PBEsol+SOC predicts that tetragonal Sc₂CrCu₉ (space group P4/mmm) (lattice parameters set to Sc₂CrNi₉ values) has a magnetic moment of 0.4 μ_B/atom.

HSE03 gives Pd3Fe7 (space group C2/m) a magnetic moment of 2.3 μ_B/atom.

DFT (PBEsol) predicts that cubic molybdenum(IV) oxide (space group Pa3̄) (applied [001]–[110] shear of +1.2%) has a magnetic moment of 0.6 μ_B/atom.

OFR2 gives orthorhombic CeAuOS (space group Cmme) (applied [010]–[001] shear of +1.8%) (remark: doubtful: the run may have ended in a false, metastable or unconverged electronic or spin state) a magnetic moment of 0.2 μ_B/atom.

PBEsol+SOC predicts that tetragonal chromium(II) telluride (space group I4̄m2) (remark: not the ground state) has a magnetic moment of 0.0 μ_B/atom. In the lab, CrTe (P63/mmc) shows a saturation moment per atom of 1.2 μB (extrapolated to 0 K).

DFT (PBEsol) predicts that trigonal CoTi₂Cu₂ (space group P3̄m1) has a magnetic moment of 0.1 μ_B/atom.

hybrid DFT (HSE06) gives tetragonal manganese(II) hydride (space group I4/mmm) (15 GPa) (remark: not the ground state) a magnetic moment of 0.0 μ_B/atom.

MS-B86bl gives Mn6FeAlO2 (space group Fm-3m) a magnetic moment of 2.2 μ_B/atom.

DFT (LDA) predicts that rhombohedral Fe₃N₂ (space group R3̄c) (parallel spins) has a magnetic moment of 0.1 μ_B/atom.

BEEF-vdW gives Mo4MnGaSe8 (space group F-43m) a magnetic moment of 0.3 μ_B/atom.

r²SCAN+rVV10 predicts that VSn4S4Se6 (space group P3m1) has a magnetic moment of 0.1 μ_B/atom.

DFT (r2SCAN) gives cubic CoNi₃Se₄ (space group P4̄3m) (-1.5% biaxial strain parallel to (110), zero out-of-plane strain) a magnetic moment of 0.2 μ_B/atom.

DFT (PBEsol) gives tetragonal FePd₆Au (space group P4/mmm) (lattice parameters set to FePd₆Ni values) a magnetic moment of 0.6 μ_B/atom.

DFT (PBEsol) gives Cr8InGa (space group P4/m) (+3% shear strain between [110] and [001]) a magnetic moment of 0.0 μ_B/atom.

DFT (r2SCAN) predicts that rhombohedral Mn₂Cr₃GaS₈ (space group R3̄m) (remark: not the ground state) has a magnetic moment of 1.4 μ_B/atom.

hybrid DFT (HSE06) gives MnRh2Cd4 (space group P4/mmm) a magnetic moment of 0.0 μ_B/atom.